Simulation summary

With r²SCAN, we obtain for the (110) surface of orthorhombic Cd1 S2 Zn1 (Pmc21, no. 26) (t_film = 10.2 Å) an EA of 3.94 eV.

Calculations on the (100) surface of tetragonal Li1 Na1 O4 Se1 (I-4, no. 82) (t_film = 7.9 Å) with HSE yield an EA of 2.80 eV.

With rVV10, we obtain for a sheet of Sn4PtS3Se7 (Cm) (2 layers) (remark: doubtful) an EA of 5.51 eV.

Calculations on the (100) surface of tetragonal Cs4 O4 Rh1 (I4/m, no. 87) (t_film = 4.3 Å) with GGA-PBEsol (remark: not the ground state) yield an EA of 1.53 eV.

With r²SCAN+SOC, we obtain for the (10-10) surface of hexagonal Na1 P1 Rb2 (P63/mmc, no. 194) (t_film = 9.1 Å) an EA of 1.99 eV.

With rVV10, we obtain for a 2D sheet of orthorhombic C2N2H5Cl (Cmc21, no. 36) (3-layer) (remark: doubtful) an EA of 4.43 eV.

With rMS-RPBEl, we obtain for the (100) surface of monoclinic gallium(II) iodide (C2, no. 5) (t_film = 16.5 Å) an EA of 3.65 eV.

Calculations on the (110) surface of orthorhombic Al2 Mg1 Pd1 Pt2 Zr3 (Amm2, no. 38) (t_film = 3.5 Å) with HSE (remark: doubtful: this k-mesh is coarse for a metal) yield an EA of 3.63 eV.

With HSE, we obtain for the (100) surface of monoclinic Al6 P5 Sb1 (C2, no. 5) (t_film = 11.8 Å) an EA of 4.23 eV.

Calculations on the (10-10) surface of α-gallium trifluoride (t_film = 5.8 Å) with GGA-PBEsol yield an EA of 5.60 eV.

Calculations on the (11-20) surface of trigonal O6 Sb1 Te1 Tl1 (P312, no. 149) (t_film = 5.3 Å) with HISS yield an EA of 3.72 eV.

Calculations on the (0001) surface of V3Se4 (P63/m) (8.3 Å film) with r²SCAN yield an EA of 4.68 eV.

Calculations on the (100) surface of orthorhombic Al1 N1 O2 Zn2 (Cmc21, no. 36) (t_film = 14.2 Å) with HSE yield an EA of 2.96 eV.

With rVV10, we obtain for a 2D sheet of triclinic I2 S2 Zr1 (P-1, no. 2) (3-layer) an EA of 4.77 eV.

Calculations on a 2D sheet of monoclinic Mo5 S6 Se4 (Cm, no. 8) (number of layers: 1) with rVV10 yield an EA of 4.27 eV.

With HSE, we obtain for the (100) surface of tetragonal Br1 Cl3 Cs2 Sn1 (I4mm, no. 107) (t_film = 5.5 Å) an EA of 1.67 eV.

With MS-PBEl, we obtain for a 2D sheet of S4 Se2 Sn3 (remark: doubtful) an EA of 4.86 eV.

Calculations on the (100) surface of monoclinic Cl5 Cs2 Tl3 (C2/m, no. 12) (t_film = 13.3 Å) with GGA-PBEsol yield an EA of 2.12 eV.

Calculations on the (100) surface of orthorhombic copper indium telluride (Pmn21, no. 31) (t_film = 11.0 Å) with r²SCAN yield an EA of 4.00 eV.

With HISS, we obtain for a (11-20)-cut slab of Cr1 Fr1 Se2 (film thickness ~8 Å, plane indexed on the ordered lattice, Na replacing the outermost Fr atoms) an EA of 3.55 eV.

With HSE, we obtain for the (11-20) surface of trigonal Al1 As1 In1 Sb1 (P3m1, no. 156) (t_film = 4.3 Å) an EA of 3.44 eV.

Calculations on the (001) surface of orthorhombic lutetium(III) telluride (Fddd, no. 70) (t_film = 6.3 Å) with SOGGA yield an EA of 3.68 eV.

Calculations on the (100) surface of Gd2Te3 (Pnma) (17.9 Å film) with HISS yield an EA of 4.87 eV.

Calculations on a neutral Bi vacancy defect (VBi) (next to 3 I, 2 S and 1 Te) in a sheet of Bi2 I2 S1 Te1 (simulation box of 36 atoms) with BLYP (remark: doubtful) yield an EA of 4.98 eV.

With r²SCAN, we obtain for the (110) surface of MgC2 (P42/mnm) (8.3 Å film) an EA of 3.51 eV.

With HSE12s, we obtain for the (010) surface of monoclinic N3 W1 Y1 (C2/m, no. 12) (t_film = 5.3 Å) an EA of 4.32 eV.

With vdW-DF3-opt2, we obtain for the (10-10) surface of trigonal F6 Mg1 Zn2 (P-31m, no. 162) (t_film = 8.8 Å) an EA of 3.86 eV.

Calculations on a 2D sheet of trigonal Al2 Br3 P3 Si2 (P31m, no. 157) (2-layer) with mTASK (remark: doubtful) yield an EA of 3.13 eV.

Calculations on the (100) surface of orthorhombic Cd1 Mg1 Te2 (Pmn21, no. 31) (t_film = 11.4 Å) with vdW-DF-cx yield an EA of 3.72 eV.

Calculations on the (100) surface of tetragonal Al1 As5 In4 (I-4, no. 82) (t_film = 19.0 Å) with r²SCAN+rVV10 yield an EA of 3.79 eV.

With LDA, we obtain for the (11-20) surface of rhombohedral Ga4 In1 P5 (R3m, no. 160) (t_film = 3.9 Å) an EA of 3.93 eV.

With GGA-PBEsol, we obtain for the (11-20) surface of trigonal potassium hexahydridosilicate (P-3m1, no. 164) (t_film = 7.9 Å) an EA of 2.49 eV.